Calculated properties

When a nanosheet of ordered HfSe1.5Te0.5 (#8) (1 ML) is calculated with vdW-DF-C09 (remark: doubtful), the electron work function is 5.01 eV.